formula & space group & system & functional & remark & γ_surf [J m⁻²] \\
\hline
MnRu2Sn & Fm-3m & (110) surface, 6.5 Å film & SevenNet-0 (machine-learned potential) & not the ground state & 1.8 \\
rock-salt GaTe & Fm-3m, cubic & (001) face, 17.4 Å film & HSE06 & doubtful: it includes the strain energy of another functional's geometry & 0.2 \\
N2VZr2 & C2/m, monoclinic & (110) face, 4.1 Å film & BEEF-vdW & doubtful: it includes the strain energy of another functional's geometry & 2.4 \\
L21 AlHfNi2 & - & (110) face, 8.5 Å film & GGA-PBEsol & - & 2.0 \\